Simulation summary

[DFT (PBE)] In4AlP5 [R3m]: volume per atom = 25.3 Å^3/atom
[DFT (PBEsol)] rhombohedral indium monobismuthide (InBi) [R-3m]: volumetric mass density = 9.461 g/cm3, ⟨dNN⟩ = 3.397 Å, lattice parameter along the a axis = 3.454 Å, lattice constant c = 16.50 Å, shortest Bi nearest-neighbor distance = 3.397 Å
[r2SCAN+D3(BJ)] tetragonal Al3SbAs2 [I-4m2] (remark: doubtful: it includes the strain energy of another functional's geometry): E_f = -0.45 eV atom⁻¹
[EAM (force field)] monoclinic FePd [C2/m]: lowest Γ-point phonon frequency excluding acoustic modes (imaginary reported as negative) = 97.52 cm-1